| Crystal | Space group | Method | Remark | Highest Γ-point phonon frequency [1/cm] |
|---|---|---|---|---|
| orthorhombic Ta₂SiGe | Pmmm, no. 47 | PET-MAD-S 1.6 (machine-learned potential) | without LO-TO splitting | 366 |